We ran DFT-r2SCAN on LaGe3 [R-3m] and found that its imaginary part of the interband dielectric function at 0.5 eV is 126, its imaginary part of the interband dielectric function at 0.75 eV is 84, its imaginary part of the interband dielectric function at 1 eV is 49, its imaginary part of the interband dielectric function at 1.25 eV is 32, its imaginary part of the interband dielectric function at 1.5 eV is 23 and its imaginary part of the interband dielectric function at 2 eV is 19.

We ran r2SCAN + spin-orbit coupling on C$_{7}$H$_{13}$CoN$_{6}$ [P2$_{1}$/m] and found that its spin-splitting energy ΔE (VB) is 0.00 meV, its valence-band linear Rashba/Dresselhaus spin-splitting coefficient is 0.00 eV Å, its conduction band spin-splitting energy is 0.00 meV and its conduction-band spin-splitting coefficient α is 0.00 eV Å.

We ran DFT-r2SCAN on Sc$_{3}$Pd$_{2}$Al$_{3}$Si [P$\bar{6}$2m] and found that its imaginary part of the interband dielectric function at 3 eV is 12 and its imaginary part of the interband dielectric function at 5 eV is 8.9.

We ran DFT-r2SCAN on LaY11 [P6/mmm] and found that its main component V$_{zz}$ of the EFG tensor at La is 12.3 ×10²¹ V/m², its EFG asymmetry (La) is 0.27, its La quadrupolar coupling constant C$_{Q}$ (absolute value) is 61.1 MHz and its highest ν$_{NQR}$(La) is 13.0 MHz.

When AuInAs$_{2}$ [P2/m] is calculated with DFT-r2SCAN, the volume is 22.4 Å³/atom.

When La$_{2}$Y$_{3}$Se$_{4}$ [Immm] is calculated with r2SCAN+rVV10, the J$_{s}$ is 0.054 T and the spin polarization P at the Fermi energy is 3 %.

When tricalcium dinitride [P$\bar{3}$m1] is calculated with DFT-r2SCAN, the volume is 17.1 Å³/atom.

We ran r2SCAN+rVV10 on CsSrAsCl6 [P312] and found that its main component V$_{zz}$ of the EFG tensor at Cs is -3.84 ×10²¹ V/m², its EFG asymmetry (Cs) is 0.00, its Cs quadrupolar coupling constant C$_{Q}$ (absolute value) is 0.319 MHz, its highest ν$_{NQR}$(Cs) is 0.068 MHz, its main component V$_{zz}$ of the EFG tensor at Sr is 3.48 ×10²¹ V/m² and its EFG asymmetry (Sr) is 0.00.

When SrLa2RhO6 [P21/c] is calculated with DFT-r2SCAN, the enthalpy of formation is -2.71 eV/atom.

When Sc$_{3}$MgN [C2/m] is calculated with DFT-r2SCAN, the enthalpy of formation is -0.83 eV/atom.

When TlSnSbO6 [P42nm] is calculated with r2SCAN shifted to the HSE06 gap, the ordinary refractive index at 589 nm is 2.17 and the refractive index along the c axis at 589 nm is 2.18.

When Ag$_{2}$AuBi [P4/mmm] is calculated with DFT-r2SCAN, the bulk resistivity times mean free path along the axis where the product is largest is 12.1 ×10⁻¹⁶ Ω m².

We ran DFT-r2SCAN on barium samarium niobate [Fm$\bar{3}$m] and found that its bulk-to-shear modulus ratio is 1.96, its speed of sound (longitudinal) is 6.13 km s⁻¹, its shear sound velocity is 3.38 km s⁻¹, its average sound velocity is 3.77 km s⁻¹, its Debye temperature is 448 K and its κ$_{ph}$,min is 1.1 W/m·K.

When TaNbRuPt [Pmmm] is calculated with DFT-r2SCAN, the n(Ta 5d) per atom summed over filled states is 3.9, the normalized first moment of the occupied Ta 5d projected density of states about E$_{F}$ is -2.61 eV, the n(Nb 4d) per atom summed over filled states is 4.2, the normalized first moment of the occupied Nb 4d projected density of states about E$_{F}$ is -2.56 eV, the n(Ru 4d) per atom summed over filled states is 7.3 and the normalized first moment of the occupied Ru 4d projected density of states about E$_{F}$ is -2.50 eV.

We ran r2SCAN+rVV10 on ZnScInTe$_{3}$ [Pnma] and found that its energy above hull (E$_{hull}$) is 40 meV atom⁻¹, its cohesive energy is 3.49 eV/atom, its density is 5.85 g cm⁻³ and its formation energy per atom including spin-orbit coupling is -0.802 eV/atom.

We ran DFT-r2SCAN on SnGe2O6 [C2/c] and found that its out-of-plane hole effective mass (⊥ ab) is 1.9 m_0, its m$_{h}$* along b is 5.3 m_0 and its a-axis hole effective mass is 11 m_0.